orthorhombic Al5PAs3Sb (Imm2) | GGA-PBEsol (remark: doubtful) | effective mass of electrons: 0.35 m₀
InGa2TeSe2 (P3m1) | TASK | effective mass of electrons: 0.22 m₀
Ag2ZnSiSe3S (Pmn21) | GGA-PBEsol | effective mass of electrons: 0.12 m₀
InBiS3 (C2/m) | r2SCAN+D3(BJ) | effective mass of electrons: 0.41 m₀
BaAgAuSiSe4 (C2) | r²SCAN | effective mass of electrons: 0.25 m₀
triclinic ZnAlGaSe2STe (P1) | PBEsol+U | effective mass of electrons: 0.19 m₀
monoclinic CaOF (C2/m) | DFT-LDA | effective mass of electrons: 1.30 m₀
monoclinic Mg2Zn3HgO6 (C2) | BEEF-vdW | effective mass of electrons: 0.18 m₀
tetragonal In2GeTe (I-42d) | HISS | effective mass of electrons: 0.04 m₀
trigonal Cd2HgZn3Te6 (P3m1) | vdW-DF-C09 | effective mass of electrons: 0.06 m₀
trigonal Cd5HgS4Te2 (P3m1) | HISS | effective mass of electrons: 0.15 m₀
orthorhombic GeHfO4 (Cmmm) | MS2 | effective mass of electrons: 0.34 m₀
triclinic MgBe3P2N6 (P1) | GGA-PBEsol (remark: doubtful) | effective mass of electrons: 0.60 m₀
monoclinic Na2HfBr6 (C2/m) | GGA-PBEsol | effective mass of electrons: 1.45 m₀
rhombohedral NaLa2NbO6 (R3) | GGA-PBEsol | effective mass of electrons: 2.44 m₀
rhombohedral Al7P2As3Sb2 (R3m) | BLYP | effective mass of electrons: 0.37 m₀
monoclinic Sb2SO6 (C2/c) | r2SCAN+D3(BJ) (remark: doubtful) | effective mass of electrons: 0.86 m₀
monoclinic Mg3PCl3 (Pm) | BEEF-vdW | effective mass of electrons: 0.35 m₀
triclinic Be2Zn3CdSeS3Te2 (P1) | GGA-PBEsol | effective mass of electrons: 0.17 m₀
orthorhombic RbKAuP (Ama2) | HSE | effective mass of electrons: 0.35 m₀
rhombohedral MgZnSeTe (R3m) | GGA-PBEsol | effective mass of electrons: 0.13 m₀
monoclinic BiSb3In4O12 (Pm) | r2SCAN+D4 | effective mass of electrons: 0.69 m₀
orthorhombic CdIn2SiAs2P2 (Fmm2) | r2SCAN+rVV10 | effective mass of electrons: 0.09 m₀
tetragonal Rb2MnCl5Br (I4mm) | r2SCAN+rVV10 | effective mass of electrons: 0.74 m₀